Q: What does DD-PBE0 on HSE06 geometries give for the (Hf_Si–S_O) defect complex in alpha-quartz silica (P3_221) (charge -1, spin 1/2, about C1 symmetry, nucleus: Si with 3 O at 1.64 to 1.66 Å and 1 S at 2.06 Å, 3.03 Å from the atom with the most spin) (remark: this charge is never the stable one)?
A: The N↑ − N↓ in the atom's Voronoi cell is 0.198 electrons.

Q: What does r2SCAN on HSE06 geometries give for the (Mg_Hf–W_Hf) defect complex in baddeleyite-type hafnium oxide (charge +1, spin 1/2, about C1 symmetry, nucleus: O with 1 Mg at 2.01 Å and 2 Hf at 2.01 to 2.05 Å, 2.75 Å from the atom with the most spin) (remark: this charge is never the stable one; in a test radical the isotropic part was over 25% off the all-electron value)?
A: The ¹⁷O isotropic hyperfine coupling constant is -9.41 MHz and the axial component of the ¹⁷O hyperfine tensor, (A∥ − A_iso)/2 is -8.00 MHz.